DFT results

Task: estimate the GGA-PBEsol result for Ba₂CaCu₂ZnO₆ (space group P4/mmm).
Answer: density of states within about 0.4 eV of the Fermi energy 0.125 states/eV per atom

Task: estimate the GGA-PBEsol result for a niobium atom occupying a tungsten lattice site (site 2 of 3) in V₆W₅Mo (space group C2/m) (1 in 10).
Answer: density of states within about 0.4 eV of the Fermi energy 0.950 states/eV per atom

Q: What does HSE12s give for neutral antisite gallium on the germanium sublattice in La₃FeGa₃Ge₂ (space group P31m) (27-atom cell)?
A: The density of states within about 0.4 eV of the Fermi energy is 0.441 states/eV per atom.

Task: estimate the HSE result for a lanthanum atom occupying a barium lattice site in BaCa₂Au₂ (space group Cmc2₁) (1 in 6).
Answer: density of states within about 0.4 eV of the Fermi energy 0.570 states/eV per atom

Task: estimate the DFT-LDA result for BaZnAlSi₂ (space group I4̄m2).
Answer: density of states within about 0.4 eV of the Fermi energy 0.379 states/eV per atom

Q: What does rev-vdW-DF2 give for a neutral Mo vacancy (next to 2 S and 4 Se) in Mo3ReS6Se2 (space group Pmm2) (24-atom cell)?
A: The density of states within about 0.4 eV of the Fermi energy is 0.590 states/eV per atom.

Task: estimate the r2SCAN+SOC result for Ca₂RhIr₃Sn₄ (space group P4̄m2).
Answer: density of states within about 0.4 eV of the Fermi energy 0.466 states/eV per atom

Task: estimate the HSE result for ordered CaPd₂Sn₀.₅Ge₁.₅ (space group C222).
Answer: density of states within about 0.4 eV of the Fermi energy 0.360 states/eV per atom

Task: estimate the GGA-PBEsol result for a manganese atom occupying a vanadium lattice site (site 6 of 6) in MgV₂O₄ (space group P3m1) (1 in 12).
Answer: density of states within about 0.4 eV of the Fermi energy 0.592 states/eV per atom, DOS spin polarization near EF 72.16 %, M_tot per cell 25.08 μB and highest spin magnetic moment among all atomic sites 3.925 μB

Q: What does r²SCAN give for YPdGa₂ (space group Cmcm)?
A: The density of states within about 0.4 eV of the Fermi energy is 0.389 states/eV per atom.

Q: What does r²SCAN give for a neutral Zn vacancy (next to 4 Ni, 9 Zn and 1 Zr) in ZrNi5Zn7 (space group C2) (26-atom cell)?
A: The density of states within about 0.4 eV of the Fermi energy is 0.547 states/eV per atom.

Task: estimate the HSEsol result for CaRh3Ge2 (space group P6/mmm) (remark: doubtful).
Answer: density of states within about 0.4 eV of the Fermi energy 0.299 states/eV per atom

Q: What does HISS give for a platinum atom occupying a copper lattice site in V₄AuCuC₂ (space group P6̄m2) (1 in 4)?
A: The density of states within about 0.4 eV of the Fermi energy is 0.432 states/eV per atom.

Task: estimate the HSE result for Rh₃PtAl₄ (space group Pmmm).
Answer: density of states within about 0.4 eV of the Fermi energy 0.207 states/eV per atom

Q: What does HSE give for Hg substituting for Au in AuNiSb (space group F-43m) (1 in 8)?
A: The density of states within about 0.4 eV of the Fermi energy is 0.402 states/eV per atom.

Task: estimate the HISS result for a tungsten atom occupying a titanium lattice site in Ti₂Pt₉In (space group P4/mmm) (1 in 4).
Answer: density of states within about 0.4 eV of the Fermi energy 0.243 states/eV per atom